{"formula": "cadmium diarsenide", "sg": "#98", "case": "biaxially strained by +2% in the (110) plane", "xc": "GGA-PBEsol", "strong-absorption onset (α = 10 μm⁻¹) [eV]": 1.483, "R at 589 nm [%]": 51.03, "589 nm refractive index": 5.185, "imaginary refractive index (589 nm)": 2.026, "193 nm refractive index": 1.085, "imaginary refractive index (193 nm)": 2.225}
{"formula": "Ga4AlPN6", "sg": "R3", "xc": "r²SCAN", "average volume per atom [Å3/atom]": 11.2}
{"formula": "Bi2SSe2", "sg": "C2/m", "case": "at 0.5 GPa", "xc": "HSE06+D3(BJ)", "calculated minimum direct energy gap [eV]": 1.538}
{"formula": "ordered Mg0.25Cd0.75S0.75Se0.25", "sg": "#42", "xc": "MACE-MPA-0 (machine-learned potential)", "average volume per atom [Å3/atom]": 20.9}
{"formula": "AgC5N6H3", "sg": "#14", "xc": "r²SCAN", "remark": "without LO-TO splitting", "highest optical phonon frequency at Γ [cm⁻¹]": 3198}
{"formula": "vacancy-ordered double perovskite Rb2SeBr6", "xc": "LAK", "me* [m₀]": 0.41}
{"formula": "Cr2 Fe1 Ga1 N1", "sg": "#123", "case": "+2.4% biaxial strain parallel to (001), zero out-of-plane strain", "xc": "PBEsol+SOC", "magnetic moment per atom [μB per atom]": 0.25}
{"formula": "Ir5 Ru4", "sg": "#139", "xc": "SevenNet-l3i5 (machine-learned potential)", "heat of formation [eV/atom]": -0.02}